Crystal  Symmetry  Case  Theory  Remark  Result
GaN(0001) with 75% of the surface Ga atoms terminated by OH and 25% by H2O  -  etch step *Ga + *OH + HCl(g) + H2O(g) → *Ga-Cl + H2O(g) + H2O(g) (HCl turning OH into H2O, with H2O as the proton's relay), in-plane supercell area: 1.05 nm2  RPBE//r2SCAN+rVV10  not checked against measurements; the polar slab has an unscreened field; the surface is metastable, as it has a lower form  total co-adsorption energy of the two molecules in the initial state, negative for binding -0.39 eV; net reaction energy including product desorption, relative to the separated reactants -0.41 eV; most favorable ΔEr among the sites examined, with reactants and products both at infinite separation -0.45 eV; ΔE from separated reactants to adsorbed products, prior to desorption 0.30 eV; co-desorption energy of the two gaseous products -0.70 eV
MgAl2O4  Fd-3m, no. 227  spinel lattice, [11-2] shear in the (111) plane, with all other stresses relaxed  HSE06 on r2SCAN geometries  the same calculation in r2SCAN missed its lab check; in r2SCAN an instability sets in before the peak  ideal shear strength (estimated at the r2SCAN peak strain) 24.6 GPa
β-Si3N4  P63/m  Si on N's site next to Si on N's site, charge +1, spin 1/2, on the N site with 3 Si at a mean 1.73 Å and the N site with 3 Si at a mean 1.73 Å, about C3 symmetry, nucleus: N with 3 Si at 1.72 Å, 6.01 Å from the atom with the most spin  r2SCAN on HSE06 geometries  this charge is never the stable one; in a test radical the isotropic part was over 25% off the all-electron value  a_iso(¹⁴N) 1.02 MHz; axial part b of the ¹⁴N hyperfine interaction (A∥ = a_iso + 2b) 0.20 MHz
decomposition of Al(CH3)3Br* to Al(CH3)3* + Br* over aluminum-terminated Al3Ta(110) with preadsorbed carbon (8.6 atoms/nm²)  -  periodic surface cell of 1.4 square nanometres  optB88-vdW//rev-vdW-DF2  the same calculation in rev-vdW-DF2 missed its lab check on clean surfaces' barriers; the surface itself rearranges; the layer rearranges into a lower form than its reference; the layer has a lower arrangement that the search missed; counts from the reactant's rearranged layer; may include a further rebuilding of the surface  activation barrier relative to the adsorbed reactant 0.64 eV